Simulation summary

Compound	System	Method	Remark	Result
V_O near the SiO$_{2}$/GaN interface on the polar faces of GaN	GaN(0001)/a-SiO$_{2}$, Ga face, interface 1, 2.5 Å into a-SiO$_{2}$, site coordinated by 2 Si	HSE06	one site in one model; a metastable level; a lower state of another sort isn't counted; the defect moves or rebonds away from this site; a charge may be bound only by the small cell; this method missed its lab check	transition level above valence band of GaN (+2/+1) 2.52 eV; transition level below conduction band of GaN (+2/+1) 0.69 eV; transition level above valence band of amorphous SiO2 (+2/+1) 3.57 eV; transition level below conduction band of amorphous SiO2 (+2/+1) 3.90 eV
near-interface H interstitial at Al$_{2}$O$_{3}$ on GaN(0001)	2.0 Å from interface 2 into the amorphous Al$_{2}$O$_{3}$ layer, N-polar GaN(000$\bar{1}$) in contact with a-Al$_{2}$O$_{3}$, +1 charge state bonded to 1 O, -1 charge state bonded to 2 Al	TASK	one site in one model; one charge is only metastable; the same calculation in HSE06 missed its lab check	transition level above valence band of GaN (+1/0) 3.71 eV